Calculated properties

* stannite-type Cu₂HgSnS₄, -1.6% uniaxial strain along [100]: r²SCAN (remark: without LO-TO splitting) highest phonon wavenumber at q = 0 (without LO–TO splitting) 345 cm⁻¹
* monoclinic SrMg₂PAs [Cm]: MS1 atomic volume 24 Å^3/atom
* RuGa2 [Fddd], at 1.5 GPa: WC (remark: doubtful: the gap is so narrow that the bands may be crossed or inverted) calculated band gap E_g 0.1 eV [observed: RuGa2 (Fddd) at ambient pressure: optical gap = 0.85 eV (300 K, direct)]
* tetragonal WPt₂ [I4/mmm]: r2SCAN-L atomic volume 16 Å^3/atom
* YAlO3 [R-3c], +2.4% biaxial strain in the (0001) plane: PBEsol (remark: without LO-TO splitting) highest phonon wavenumber at q = 0 (without LO–TO splitting) 717 cm⁻¹
* orthorhombic InAl₂As₃ [Imm2], at 4 GPa: r²SCAN calculated band gap E_g 1.6 eV
* orthorhombic KGaH₂ [Cmcm]: HSE06 calculated smallest direct gap 1.927 eV
* tetragonal CuHf₂Sb₃ [P4̄m2]: vdW-DF-cx E_f -0.3 eV atom⁻¹
* Ni5ZnAl2 [Cmmm]: SevenNet-l3i5 (machine-learned potential) Voigt–Reuss–Hill shear modulus 63.14 GPa, Hill Young's modulus E_H 169.7 GPa, Voigt-Reuss-Hill Poisson ratio ν_VRH 0.344, polycrystalline longitudinal elastic wave velocity v_l 6.010 km/s, polycrystalline shear wave velocity 2.931 km/s, θ_D from elastic constants 432.3 K
* K2GaH5 [P4/mmm]: PET-MAD-S 1.6+D3(BJ) (machine-learned potential) C44 19.03 GPa, Voigt-Reuss-Hill Poisson ratio ν_VRH 0.216, polycrystalline longitudinal elastic wave velocity v_l 4.193 km/s, polycrystalline shear wave velocity 2.523 km/s, θ_D from elastic constants 335.8 K
* MgCd2Zn2O5 [R3m], +2% biaxial strain in the (10-10) plane: HSE06 calculated smallest direct gap 1.705 eV, strain energy per atom 5.880 meV/atom, ⟨σ_∥⟩ (tension positive) 3.497 GPa
* cubic Cs₂NaAlF₆, +2% biaxial strain in the (001) plane, other dimensions held: PET-OMat-S (machine-learned potential) strain energy per atom 3.000 meV/atom, ⟨σ_∥⟩ (tension positive) 1.363 GPa
* orthorhombic TaNbPt [Fmmm], on the lattice of TaNbCo: PBEsol density of electronic states g(E) within roughly 0.2 eV on either side of the Fermi level 0.831 states/eV per atom, ħω_p (directional average) 4.007 eV, direction-averaged ρλ 10.88 10⁻¹⁶ Ω m²
* β-silicon nitride, -2.25% uniaxial strain along [11-20], other dimensions held: PBEsol low-frequency dielectric constant 8 [observed: unstrained Si3N4 (P63/m): static permittivity = 7.9 (ceramic, hot-pressed, at 10 GHz)]
* orthorhombic Cd₄Se₂STe [Cmmm]: PBEsol Voigt–Reuss–Hill shear modulus 27.77 GPa, Hill Young's modulus E_H 73.37 GPa, Voigt-Reuss-Hill Poisson ratio ν_VRH 0.321, polycrystalline longitudinal elastic wave velocity v_l 3.883 km/s, polycrystalline shear wave velocity 1.993 km/s, θ_D from elastic constants 234.4 K
* cubic MnRh₂Ga [Fm3̄m], +0.75% uniaxial strain along [001]: HSEsol calculated band gap E_g 0.0 eV